Calculated properties

* surface reaction cyclo[CH2CH2CH2CH2CH](ads) → cyclo[CH2CH2CH2CHCH](ads) + H(ads) on Mo(110): rev-vdW-DF2 (remark: not checked against measurements) reaction energy (each species adsorbed separately) -0.63 eV
* 4H-SiC (space group P63mc), Ag on Si's site, on the 2b site with 4 C neighbours at a mean 1.89 Å: HSE06 hybrid DFT highest stable charge 1 e, lowest stable charge -3 e
* Mo(OH)Cl4* decomposition to MoOCl4* + H* over Mo/N-terminated β-Mo2N(001): optB88-vdW//rev-vdW-DF2 (remark: this method puts whole depositions too far uphill) reaction energy (each species adsorbed separately) -0.41 eV
* Ti_Ni substitutional defect 0.7 Å beneath the Ni-terminated (100) surface of δ-Ni2Si, axes b < a < c: BEEF-vdW on rescaled rev-vdW-DF2 geometries (remark: the same calculation in rev-vdW-DF2 missed its lab check on pure metals; a host atom moved far off its site) segregation energy (from the like site 3.8 Å deep, negative if this site is favored) 0.03 eV
* amorphous Si2N2O network, one N2 molecule, at one cell's lowest site, centred 2.48 Å from the nearest atom of the undisturbed glass, closest contact N to O 2.48 Å: r2SCAN on r2SCAN+rVV10 geometries (remark: not checked against measurements; a learned potential made the glass; for the intact gas, which may also react with the glass) solution energy (from the free gas, negative if bound) 0.92 eV
* zinc-blende InP (space group F-43m), Li on In's site, charge -2, no free-carrier scattering: PBEsol (partly with r2SCAN force constants) + T-matrix and Boltzmann transport (remark: the same calculation in r2SCAN missed its lab check on dopants that give free carriers; the defect's scattering is probably a little low; the change in the bonds probably reaches beyond the atoms calculated) lattice thermal conductivity at 300 K (1e17 defects/cm³) 50.9 W/(m K), lattice thermal conductivity at 300 K (1e18 defects/cm³) 49.2 W/(m K), lattice thermal conductivity at 300 K (1e19 defects/cm³) 38.6 W/(m K), lattice thermal conductivity at 300 K (1e20 defects/cm³) 18.9 W/(m K), lattice thermal conductivity at 300 K (1e21 defects/cm³) 7.43 W/(m K)
* a shorted capacitor of wurtzite Al0.67Sc0.33N (0001) between Pt(111) electrodes, 8 cation planes thick, ordered alloy with zigzag chains of the rarer cation, fcc Pt strained to fit the film, abrupt single-domain model, with 1/3 H added for each outermost cation at its top interface, polarized toward the top interface: PBEsol on r2SCAN+rVV10 geometries (remark: not checked against measurements; includes any change in the interface's reconstruction) energy change from the stoichiometric interface (relative to H2 at 0 K, uncorrected) -0.30 eV per H added
* O-covered NiAl(110) at a coverage of 4.3 O atoms/nm², starting from the clean surface, removal of one surface atom as AlO(g), 0.92 nm² cell: r2SCAN+rVV10 (remark: not checked against measurements; an upper bound) removal energy (at the easiest site found, with any ligands taken from the surface) 7.67 eV
* bare TiN(100), full inhibitor layer of acetic acid (bound by AcOH → C2H3O2* + ½ H2), 1.78 nm² cell, 5.6 molecules per nm²: rev-vdW-DF2//r2SCAN+rVV10 (remark: r2SCAN+rVV10 missed its lab check on layers' densities and losses) mean reaction energy per molecule -2.25 eV, reaction energy of putting back the most weakly held molecule -2.24 eV
* wurtzite Ga0.75Sc0.25N with In on 8.33% of the cation sites, stress-free, one quasi-random Ga32Sc12In4N48 cell: r2SCAN meta-GGA (remark: not checked against measurements) lattice constant a 3.302 Å, lattice constant c 5.253 Å
* Al on W's site in a stack of amorphous HfO2 between W(110) electrodes with 6.2 more O per nm², in the electrode's outer plane at interface 1, at a site bonded to 2 O + 6 W, 8.8×10¹³ per cm²: r2SCAN meta-GGA (remark: one site in one model; includes a wider rearrangement of the stack; only its sign was checked against measurements) shift of the electron barrier (positive if the effective work function rises) 0.01 eV
* reaction Co(iPr-dad)2(g) + 2 SiH2I2(g) → CoSi2(s) + 2 CH3CH(CH3)NCCHNC(CH3)CH3(g) + 4 H2(g) + 4 I(g), iPr-dad: 1,4-diisopropyl-1,4-diazabutadiene: ωB97M(2) with measured sublimation enthalpies and rev-vdW-DF2's formation energy of the solid (remark: the same calculation in ωB97M-V missed its lab check) reaction enthalpy at 298 K 9.18 eV